DFT results

- Mg₅Rh [C2/m], (201̄)-oriented surface, a half layer of Mg termination above Mg and Mg: r2SCAN surface relaxation Δz of the outer Mg atoms (relative to the slab center, outward positive) -0.01 Å
- Heusler Pd₂HfSn, (110)-oriented surface, Pd₂HfSn termination above Pd₂HfSn: r2SCAN surface relaxation Δz of the outer Pd atoms (relative to the slab center, outward positive) -0.12 Å, surface relaxation Δz of the outer Hf atoms (relative to the slab center, outward positive) -0.06 Å, surface relaxation Δz of the outer Sn atoms (relative to the slab center, outward positive) 0.12 Å
- U2PtC2 [I4/mmm], (110) surface, ending in U2PtC2 over U2PtC2: r2SCAN surface relaxation Δz of the outer U atoms (relative to the slab center, outward positive) -0.02 Å, surface relaxation Δz of the outer Pt atoms (relative to the slab center, outward positive) -0.16 Å, surface relaxation Δz of the outer C atoms (relative to the slab center, outward positive) -0.06 Å
- Sc₅Te₃ [P6₃/mcm], (101̄0)-oriented surface, Te termination above Sc: r2SCAN surface relaxation Δz of the outer Te atoms (relative to the slab center, outward positive) 0.10 Å
- Y₃PdPt₂In₃ [P6̄2m], (101̄0)-oriented surface, a half layer of YPdIn termination above In: r2SCAN surface relaxation Δz of the outer Y atoms (relative to the slab center, outward positive) -0.34 Å, surface relaxation Δz of the outer Pd atoms (relative to the slab center, outward positive) -0.23 Å, surface relaxation Δz of the outer In atoms (relative to the slab center, outward positive) 0.13 Å
- AlSiP3 [Pnma], (001) surface, ending in 2 P over P: r2SCAN surface relaxation Δz of the outer P atoms (relative to the slab center, outward positive) 0.14 Å
- Al₂TiO₅ [Cmc2₁], (100)-oriented surface, Al₂TiO₅ termination above Al₂TiO₅: r2SCAN surface relaxation Δz of the outer Al atoms (relative to the slab center, outward positive) -0.15 Å, surface relaxation Δz of the outer Ti atoms (relative to the slab center, outward positive) -0.03 Å
- LiSr₃SbO₆ [R3̄c], (011̄2)-oriented surface, a half layer of LiSr termination above O: r2SCAN surface relaxation Δz of the outer Li atoms (relative to the slab center, outward positive) -0.23 Å, surface relaxation Δz of the outer Sr atoms (relative to the slab center, outward positive) -0.23 Å
- ZnGa₂GeN₄ [I4̄2m], (101)-oriented surface, a half layer of Zn termination above N: r2SCAN surface relaxation Δz of the outer Zn atoms (relative to the slab center, outward positive) -0.37 Å
- Ba₆Ni₅O₁₅ [R32], (011̄2)-oriented surface, O termination above Ni: r2SCAN+U surface relaxation Δz of the outer O atoms (relative to the slab center, outward positive) -0.10 Å
- L21 ScPd₂In, (100)-oriented surface, a half layer of Pd termination above ScIn: r2SCAN surface relaxation Δz of the outer Pd atoms (relative to the slab center, outward positive) -0.22 Å
- ThAu₂ [P6/mmm], (0001)-oriented surface, a half layer of Au termination above Th: r2SCAN surface relaxation Δz of the outer Au atoms (relative to the slab center, outward positive) -0.20 Å
- C₁₂H₁₆CuN₄O₄ [P2₁/c], (011)-oriented surface, H termination above 4 H (out of CH₄), C (out of CH₄) and C₂H: r2SCAN+rVV10 surface relaxation Δz of the outer H atoms (relative to the slab center, outward positive) -0.16 Å
- Y2SnSe4 [C2/m], (20-1) surface, ending in Se over Y: r2SCAN+rVV10 surface relaxation Δz of the outer Se atoms (relative to the slab center, outward positive) 0.13 Å
- TiW₄B₆ [Cmmm], (010)-oriented surface, B termination above W, W, B and B: r2SCAN surface relaxation Δz of the outer B atoms (relative to the slab center, outward positive) -0.24 Å
- Zr5Sn3Si [P63/mcm], (10-11) surface, ending in half a plane of Zr2Si over Sn: r2SCAN surface relaxation Δz of the outer Zr atoms (relative to the slab center, outward positive) -0.33 Å, surface relaxation Δz of the outer Si atoms (relative to the slab center, outward positive) 0.23 Å
- DyRu2SiC [Cmcm], (001) surface, ending in half a plane of DySi over Ru: r2SCAN surface relaxation Δz of the outer Dy atoms (relative to the slab center, outward positive) -0.29 Å, surface relaxation Δz of the outer Si atoms (relative to the slab center, outward positive) -0.27 Å
- CrB-type NbB [Cmcm], (001) surface, ending in NbB over NbB: r2SCAN surface relaxation Δz of the outer Nb atoms (relative to the slab center, outward positive) -0.07 Å, surface relaxation Δz of the outer B atoms (relative to the slab center, outward positive) -0.13 Å
- Ba₅SrO₆ [C2/m], (101̄)-oriented surface, Ba₅SrO₆ termination above Ba₅SrO₆: r2SCAN surface relaxation Δz of the outer Ba atoms (relative to the slab center, outward positive) 0.01 Å, surface relaxation Δz of the outer Sr atoms (relative to the slab center, outward positive) -0.16 Å
- Sc₅TiZn₆ [Cmmm], (010)-oriented surface, Sc₂Zn₂ termination above ScTiZn₂: r2SCAN surface relaxation Δz of the outer Zn atoms (relative to the slab center, outward positive) -0.14 Å
- CaAl₂Ge₂ [P3̄m1], (101̄0)-oriented surface, a half layer of Ca termination above AlGe: r2SCAN surface relaxation Δz of the outer Ca atoms (relative to the slab center, outward positive) -0.25 Å
- Ca4Sb2S [I-42d], (110) surface, ending in Ca (out of CaSb) over Ca, Sb (out of CaSb) and S: r2SCAN+rVV10 surface relaxation Δz of the outer Ca atoms (relative to the slab center, outward positive) -0.97 Å
- La₅Zn₂Sn [I4/mcm], (001)-oriented surface, a half layer of Sn termination above 2 La: r2SCAN surface relaxation Δz of the outer Sn atoms (relative to the slab center, outward positive) -0.13 Å
- Sr₃Ag₂ [R3̄], (0001)-oriented surface, a half layer of Sr termination above 3 Sr: r2SCAN surface relaxation Δz of the outer Sr atoms (relative to the slab center, outward positive) 0.12 Å